crystal & case & functional & remark & result \\
\hline
bulk solid HgI$_{2}$ & layered structure, space group I41/amd, 8 formula units per primitive cell & r²SCAN+rVV10//rev-vdW-DF2 & the same calculation in rev-vdW-DF2 missed its lab check on differences between like compounds; melting and decomposition are ignored & log10 of the vapor pressure in Pa (25 °C) -1.7; log10 of the vapor pressure in Pa (75 °C) 0.4; log10 of the vapor pressure in Pa (125 °C) 2.0; log10 of the vapor pressure in Pa (175 °C) 3.2; sublimation temperature at a vapor pressure of 1 Torr 405 K \\
solid Cd(diglyme)(hfac)2 & molecular crystal, space group P-1, 4 formula units per primitive cell & r²SCAN-D4//rev-vdW-DF2 & the same calculation in rev-vdW-DF2 missed its lab check on differences between like compounds; melting and decomposition are ignored; this method overstates metal-organics' vapor pressures, on average over tenfold & log10 of the vapor pressure in Pa (25 °C) -2.2; log10 of the vapor pressure in Pa (75 °C) 0.9; log10 of the vapor pressure in Pa (125 °C) 3.3; log10 of the vapor pressure in Pa (175 °C) 5.1; sublimation temperature at a vapor pressure of 1 Torr 372 K \\
solid Li2(diglyme)(hfac)2(H2O) & molecular crystal, space group P-1, 2 formula units per primitive cell, an ordered model of a disordered crystal & r²SCAN-D4//rev-vdW-DF2 & the same calculation in rev-vdW-DF2 missed its lab check on differences between like compounds; melting and decomposition are ignored; this method overstates metal-organics' vapor pressures, on average over tenfold; a very soft mode may overstate the entropy and pressure & log10 of the vapor pressure in Pa (25 °C) -7.6; log10 of the vapor pressure in Pa (150 °C) 0.8; log10 of the vapor pressure in Pa (200 °C) 2.9; log10 of the vapor pressure in Pa (250 °C) 4.6; sublimation temperature at a vapor pressure of 1 Torr 452 K \\
solid La(thd)3(bipy) & molecular crystal, space group P-1, 2 formula units per primitive cell, hypothetical packing copied from the Dy analogue & r²SCAN-D4//rev-vdW-DF2 & the same calculation in rev-vdW-DF2 missed its lab check on differences between like compounds; melting and decomposition are ignored; this method overstates metal-organics' vapor pressures, on average over tenfold; a very soft mode may overstate the entropy and pressure & log10 of the vapor pressure in Pa (25 °C) -8.8; log10 of the vapor pressure in Pa (175 °C) 2.1; log10 of the vapor pressure in Pa (225 °C) 4.3; log10 of the vapor pressure in Pa (275 °C) 6.0; sublimation temperature at a vapor pressure of 1 Torr 449 K \\